{"compound": "TlHfS2Cl", "space_group": "P21/m", "system": "(100) surface, 16.0 Å film", "method": "LDA", "IP [eV]": 5.90}
{"compound": "orthorhombic ZrTa2C3", "space_group": "Immm", "system": "neutral carbon vacancy (site 2 of 2), 30 atoms/cell", "method": "PBEsol", "DOS near E_F (about ±0.4 eV) [states/eV per atom]": 0.288}
{"compound": "(001)-oriented HfGa2-type TiAl2 surface", "system": "slab thickness = 6.0 Å", "method": "r2SCAN", "work function φ [eV]": 4.34}
{"compound": "Nb2WTiSi4", "space_group": "Pmm2", "system": "Ta substituting for W, 1 in 4", "method": "optPBE-vdW", "DOS near E_F (about ±0.4 eV) [states/eV per atom]": 0.525}
{"compound": "hexagonal YSi2", "method": "OFR2", "DOS near E_F (about ±0.4 eV) [states/eV per atom]": 0.524}
{"compound": "hexagonal CaSb", "space_group": "P-62m", "system": "cadmium substitutional on antimony (site 2 of 2), substitution level 1/18", "method": "rMS-RPBEl", "remark": "doubtful: it includes the strain energy of another functional's geometry", "substitutional energy [eV]": 0.94}
{"compound": "(110)-oriented antifluorite Mg2C surface", "system": "slab thickness = 7.7 Å", "method": "HISS", "calculated band gap [eV]": 1.23}
{"compound": "Y2Mo2Ge2C", "system": "(100) thin film, ca. 9 Å thick, in the ordered crystal's own setting, outermost Mo sites occupied by W", "method": "HSE06", "DOS near E_F (about ±0.2 eV) [states/eV per atom]": 0.393}